When H interstitial defect in the vicinity of the monoclinic HfO2(001)/a-SiO2 interface (1.5 Å into the amorphous SiO2 from interface 1, bonded to 1 O at charge +1, bonded to 1 Hf + 1 Si at charge -1) is calculated with HSE (remark: one site in one model; a metastable level; the H stays a proton, with its electrons on the stack's own atoms; this method missed its lab check; includes rebonding), the unrelaxed (vertical) level for charge -1→0, measured up from the VBM of monoclinic HfO2 is 0.26 eV, the relaxation energy after the vertical transition from charge -1 to 0 is 2.56 eV and the total mass-weighted displacement, 0/-1 is 7.7 amu^½ Å. We ran r²SCAN on Sn_Ge–H_i in zinc-blende Si0.5Ge0.5 (an ordered alloy, charge -1, C3v symmetry, local vibrational mode: the 2nd highest of 4, a bend or wag of H across its bond to Si, 2-fold degenerate) (remark: the cell may be too small) and found that its ω_harm is 793 cm⁻¹, its ω_harm (64-site cell, 1 k-point) is 837 cm⁻¹ and its harmonic wavenumber with deuterium substituted for the hydrogen atom of the defect is 568 cm⁻¹. When the reaction Si-H + H2 → Si-H + H2 of one molecule with one Si-H bond in a-SiN:H with 20 at.% H (Si44N62H26 model) (at one 1.48 Å bond picked as typical, with the attacked Si bonded to 1 H and 3 N, and the leaving H to 1 Si) is calculated with r2SCAN+rVV10 (remark: this method missed its lab check on reaction energies; the glass is a bond-switching model; an exchange, so it measures only a rearrangement of the glass), the energy of reaction (referenced to the free gas and pristine glass, with the byproduct desorbed to the gas phase, negative when favorable) is 0.00 eV. We ran B2GP-PLYP-D3(BJ)//ωB97X-D3(BJ) on the electron-attachment-induced fragmentation of vapor-phase GaF2(NH2) into GaF(NH2)⁻ and neutral F (remark: not checked against measurements) and found that its thermodynamic threshold (T = 0 K) is 3.39 eV. When the reaction Mo(PhMe)2* + O* → Mo(PhMe)* + cyclo[C(CH3)(O)CHCHCHCHCH]* on Mo(110) is calculated with RPBE//rev-vdW-DF2 (remark: the path may rise further; only an estimate, as no saddle converged), the activation energy E_a (reference: reactants adsorbed separately) is 1.05 eV. When SiHMe3 adsorbed on bare anatase TiO2(101) (coverage 0.86 per nm², intact) is calculated with r2SCAN+rVV10, the minimum H-Ti distance between adsorbate H and surface Ti is 2.08 angstrom, the largest Δd(Si-H) on adsorption is 0.017 angstrom and the largest Δd(Si-C) on adsorption is -0.010 angstrom. We ran r2SCAN+rVV10 on one Li atom on free-standing monolayer 1H-WS2 with O in place of one S of the upper face (where it lands from below) (remark: the spin state depends on the k-mesh) and found that its Li magnetic moment (Hirshfeld) is 0.00 μB and its total magnetisation is 1 μB. When the band of the antisymmetric Si-Cl stretch of Cl bonded to Si (one mode per cell) at the reacting site after the step SiH2Cl2(g) → SiHCl2* + H* (at the two atoms of one dimer (bare Si and bare Si)) on clean Si0.75Ge0.25(001)-2×1 (2.4 nm² cell) is calculated with rev-vdW-DF2 (remark: the product may have lower forms), the harmonic vibrational wavenumber ν̃ is 536 cm⁻¹.